First-principles data

With r2SCAN+rVV10, we obtain for the reaction [C4H12NSi]* + Mo(C6H6)2 → [C4H12NSi]Mo(C6H6)* + C6H6 at a full inhibitor layer of bis(dimethylamino)dimethylsilane (bound by SiMe2(NMe2)2 + H* → SiC4H12N* + C2H7N; 1.8 per nm²) on amorphous Al2O3 with 7.2 OH per 100 Å² of surface (simulation cell cross-section 1.11 nm²) (remark: not checked against measurements; a structure isn't fully relaxed; from a constrained structure, not a true saddle; one patch of a glass that a learned potential made; the slab has a lower form; the true top may be higher) a transition-state energy relative to the separated reactants of 1.79 eV.

With optB88-vdW//r2SCAN+rVV10, we obtain for the reaction Ru(C6H6)(chd) → C12H13Ru* + H* (by C-H scission; Ru(C6H6)(chd) = (benzene)(1,3-cyclohexadiene)ruthenium) on bare Ru(0001) surface (simulation cell cross-section 1.01 nm²) (remark: r2SCAN+rVV10 missed its lab check on barriers; crowded by its periodic images) a transition-state energy relative to the separated reactants of -2.46 eV.